Computed values

Task: estimate the GAM result for the (11-20) surface of ZrTiAs2 (space group P63mc) (9.2 Å film).
Answer: work function 3.92 eV

Q: What does r2SCAN+SOC give for the (001) surface of Ru5Pt4 (space group I4/mmm) (5.7 Å film)?
A: The work function is 5.08 eV.